hydroxylated (101) surface of α-cristobalite SiO2, 4.9 OH nm⁻², all single silanols, reaction O-H* + AlEt3 → O-AlEt2* + C2H6 (first ligand exchange), surface cell area 1.63 nm²; HSE06-D3(BJ)//r2SCAN+rVV10 (remark: not checked against measurements); adsorption energy before reaction (negative if bound) -1.36 eV; reaction energy after desorption of the gaseous product, relative to the separated reactants -2.13 eV; energy of reaction from isolated reactants to isolated products, at the best site identified -2.80 eV; ΔE_rxn from the separated reactants to the adsorbed products, prior to desorption -2.52 eV; energy needed to release the adsorbed product into the gas phase 0.38 eV
Si0.5Ge0.5(100)-(2×1), with one F on each dimer atom, etch step (*Ge)SiF3 + HF(g) → *GeH + SiF4(g) (HF breaking the last Si-Ge back bond; once the site has reacted with 2 F2), at a site where one Si atom starts bonded to F at 1.56, F at 1.59, F at 1.59, Ge at 2.36 Å, 1.22 nm² cell; RPBE//r2SCAN+rVV10 (remark: not checked against measurements; one random arrangement of the alloy); adsorption energy before reaction (negative if bound) 0.01 eV
otherwise bromine-covered silicon (001)-(2×1) surface, reaction B2H6(g) → BH3* + BH3(g) (dissociative adsorption) at the two atoms of one dimer (bare Si and bare Si), surface cell area 2.36 nm²; r2SCAN+rVV10 (remark: not checked against measurements); adsorption energy before reaction (negative if bound) -0.45 eV; reaction energy after desorption of the gaseous product, relative to the separated reactants -0.15 eV
bare β-Si3N4(0001), reaction Si2Cl6 → SiCl3* + SiCl3* (dissociative adsorption; SiCl3 = trichlorosilyl), 1.50 nm² cell; HSE06-D3(BJ)//r2SCAN+rVV10 (remark: not checked against measurements); reactant adsorption energy (negative if bound) -4.06 eV; reaction energy (from the separated reactants to the product, at the best site found) -4.00 eV